First-principles data

FrAu3SeS [Cm] | HSE06 (remark: doubtful: it includes the strain energy of another functional's geometry) | FrAu3Se2–FrAu3S2 mixing energy (P-3m1 endmembers as reference): 2.35 meV per atom